Calculations on the Ti-Fe-Zn compound TiFe4Zn (space group F-43m) (+0.8% biaxial strain in the (110) plane) with DFT-r2SCAN (remark: doubtful) yield a density of states within about 0.2 eV of the Fermi energy of 0.698 states/eV per atom, a spin polarization near E_F of -34.43 % and a largest on-site spin moment of 2.120 Bohr magnetons.
With DFT-r2SCAN, we obtain for YCoIn5 (space group P4/mmm) (+0.8% uniaxial strain along [001]) a density of states within about 0.2 eV of the Fermi energy of 0.329 states/eV per atom, an E_strain of 0.485 meV per atom and a uniaxial stress (tension positive) of 0.841 GPa.
Calculations on NiCu3Al (space group I4mm) with SevenNet-l3i5 (machine-learned potential) yield an atomic volume of 12 Å³ per atom.
Calculations on the Cr-Rh compound CrRh (space group Pmma) (+1.8% shear strain between [010] and [001]) with DFT-PBEsol yield a calculated band gap of 0.0 eV.